Simulation summary

## Ta2ReS5Se in Cm, neutral S interstitial, 36-atom cell, from the pure elements
optB88-vdW results
remark: doubtful: it includes the strain energy of another functional's geometry
formation energy: 2.41 eV